DFT results

MACE-MPA-0 (machine-learned potential) gives Hg$_{3}$AsCl$_{2}$Br (space group Pm, #6) (remark: without LO-TO splitting) a highest optical phonon frequency at Γ of 230 cm⁻¹.